{"formula": "tetragonal (P42/nmc) ZrO₂:Sr with Sr at a cation-site fraction of 6.25% and compensating V_O at an O-site fraction of 3.12%", "case": "0 GPa, Zr₃₀Sr₂O₆₂ quasirandom supercell, single configuration", "xc": "r2SCAN+rVV10", "remark": "this method missed its lab check", "ΔE relative to the polar Pca2_1 phase [meV per formula unit]": -13.6}
{"formula": "tetragonal (P42/nmc) phase of HfO₂ with cation-site Nb on 3.12% of cation sites and anion-site N on 1.56% of anion sites", "case": "0 GPa, Hf₃₁NbO₆₃N quasirandom supercell, single configuration", "xc": "HSE06 on r2SCAN+rVV10 geometries", "remark": "the same calculation in r2SCAN+rVV10 missed its lab check", "ΔE relative to the polar Pca2_1 phase [meV per formula unit]": 70.5}
{"formula": "antipolar orthorhombic (Pbca) ZrO2 with Ti on 3.12% of the cation sites", "case": "stress-free, one quasi-random Zr31TiO64 cell", "xc": "r2SCAN+rVV10", "remark": "not checked against measurements", "ΔE relative to the polar Pca2_1 phase [meV per formula unit]": -12.5}
{"formula": "Mo-doped antipolar o-ZrO₂ (Pbca) with 6.25% Mo and 3.12% compensating vacancies, both as fractions of the cation sites", "case": "0 GPa, Zr₂₉Mo₂O₆₄ quasirandom supercell, single configuration", "xc": "HSE06 on r2SCAN+rVV10 geometries", "remark": "not checked against measurements", "ΔE relative to the polar Pca2_1 phase [meV per formula unit]": 4.0}
{"formula": "non-polar orthorhombic (Pbcn) HfO2 with Sc on 6.25% of the cation sites, compensating vacancies on 1.56% of the O sites and uncompensated vacancies on 3.12% of the O sites", "case": "stress-free, one quasi-random Hf30Sc2O61 cell", "xc": "r²SCAN", "remark": "not checked against measurements", "ΔE relative to the polar Pca2_1 phase [meV per formula unit]": 56.0}
{"formula": "monoclinic P21/c ZrO₂ co-doped with Gd (12.5%) and Nb (12.5%) on the cation sublattice", "case": "0 GPa, Zr₂₄Gd₄Nb₄O₆₄ quasirandom supercell, single configuration", "xc": "HSE06 on r2SCAN+rVV10 geometries", "remark": "not checked against measurements", "ΔE relative to the polar Pca2_1 phase [meV per formula unit]": -32.4}
{"formula": "antipolar orthorhombic HfO₂ (space group Pbca) in which scandium substitutes for 3.12% of the cations and fluorine for 1.56% of the anions", "case": "0 GPa, Hf₃₁ScO₆₃F quasirandom supercell, single configuration", "xc": "r²SCAN", "remark": "not checked against measurements", "ΔE relative to the polar Pca2_1 phase [meV per formula unit]": -14.9}
{"formula": "tetragonal Hf₀.₅Zr₀.₅O₂:Sn (P42/nmc, Sn at 18.8% of cations)", "case": "0 GPa, Hf₁₃Zr₁₃Sn₆O₆₄ quasirandom supercell, single configuration", "xc": "LDA", "remark": "the same calculation in r2SCAN+rVV10 missed its lab check", "ΔE relative to the polar Pca2_1 phase [meV per formula unit]": 32.5}
{"formula": "orthorhombic antipolar Hf₀.₅Zr₀.₅O₂ (space group No. 61, Pbca) containing nickel on 9.38% of its cation sites and charge-balancing oxygen vacancies on 4.69% of its O sites", "case": "0 GPa, Zr₁₅Hf₁₄Ni₃O₆₁ quasirandom supercell, single configuration", "xc": "r²SCAN", "remark": "not checked against measurements; an electronic state is unsure", "ΔE relative to the polar Pca2_1 phase [meV per formula unit]": -12.7}
{"formula": "non-polar orthorhombic (Pbcn) HfO2 with Zr on 25% of the cation sites, with the dopants filling adjacent cation planes in turn, normal to the polar phase's b axis", "case": "Hf₂₄Zr₈O₆₄ supercell, cell shape and volume relaxed to zero stress", "xc": "r²SCAN", "remark": "not checked against measurements", "ΔE relative to the polar Pca2_1 phase [meV per formula unit]": 33.3}
{"formula": "antipolar o-Hf₀.₂₅Zr₀.₇₅O₂ (Pbca) with Ce substituted at 6.25% of the cation sites", "case": "0 GPa, Zr₂₃Hf₇Ce₂O₆₄ quasirandom supercell, single configuration", "xc": "LDA", "remark": "not checked against measurements", "ΔE relative to the polar Pca2_1 phase [meV per formula unit]": -10.7}
{"formula": "Hf₀.₅Zr₀.₅O₂ in the monoclinic P21/c phase with cation-site fractions of 6.25% La and 6.25% Al and a compensating O-site vacancy fraction of 3.12%", "case": "0 GPa, Hf₁₄Zr₁₄La₂Al₂O₆₂ quasirandom supercell, single configuration", "xc": "GGA-PBEsol", "remark": "not checked against measurements; the polar phase is strongly distorted", "ΔE relative to the polar Pca2_1 phase [meV per formula unit]": -27.8}
{"formula": "orthorhombic antipolar ZrO₂ (space group No. 61, Pbca) containing bismuth on 6.25% of its cation sites and charge-balancing oxygen vacancies on 1.56% of its O sites", "case": "0 GPa, Zr₃₀Bi₂O₆₃ quasirandom supercell, single configuration", "xc": "r2SCAN+rVV10", "remark": "not checked against measurements", "ΔE relative to the polar Pca2_1 phase [meV per formula unit]": -7.6}
{"formula": "monoclinic (P21/c) ZrO2 with Ca on 3.12% of the cation sites, compensating vacancies on 1.56% of the O sites and uncompensated vacancies on 1.56% of the O sites", "case": "stress-free, one quasi-random Zr31CaO62 cell", "xc": "HSE06 on r2SCAN+rVV10 geometries", "remark": "not checked against measurements", "ΔE relative to the polar Pca2_1 phase [meV per formula unit]": -49.9}
{"formula": "Sc/Ta co-doped orthorhombic Pbcn Hf₀.₅Zr₀.₅O₂ with 3.12% Sc and 3.12% Ta on the cation sites", "case": "0 GPa, Hf₁₅Zr₁₅ScTaO₆₄ quasirandom supercell, single configuration", "xc": "r²SCAN", "remark": "not checked against measurements", "ΔE relative to the polar Pca2_1 phase [meV per formula unit]": 37.3}
{"formula": "tetragonal (P42/nmc) Hf0.5Zr0.5O2 with Sc on 6.25% of the cation sites, compensating vacancies on 1.56% of the O sites and uncompensated vacancies on 1.56% of the O sites", "case": "stress-free, one quasi-random Hf15Zr15Sc2O62 cell", "xc": "GGA-PBEsol", "remark": "the same calculation in r2SCAN+rVV10 missed its lab check", "ΔE relative to the polar Pca2_1 phase [meV per formula unit]": 24.6}